Simulation summary

CaMgS2 [R-3m] was studied in PET-OMAD-S (machine-learned potential), where its elastic constant C44 equals 45.64 GPa, its Poisson's ratio (Hill average) equals 0.245, its longitudinal speed of sound in a polycrystal equals 6.740 km/s, its transverse speed of sound in a polycrystal equals 3.918 km/s and its elastic Debye temperature equals 479.0 K.